DFT results

compound; case; functional; remark; result
alpha-Al₂O₃; silver substituting for aluminum (AgAl), μ_tot(q = -1) = 1 μB, μ_tot(q = -2) = 0 μB; r2SCAN; such barriers missed their lab check, and real ones can be far lower; "classical capture barrier from the configuration-coordinate curves (electron capture at charge -1) 1.55 eV; Marcus capture barrier (electron capture at charge -1) 1.32 eV; Marcus capture barrier (hole capture at charge -2) 0.57 eV"
CH2 adsorbed on Ru(0001) precovered with 2.5 acac per nm²; 1.59 nm² cell, acac: acetylacetonate; optB88-vdW//rev-vdW-DF2; "the same calculation in rev-vdW-DF2 missed its lab check on clean surfaces; the clean surface's cell may differ in width"; change in adsorption energy from the clean surface (positive if weaker) 0.20 eV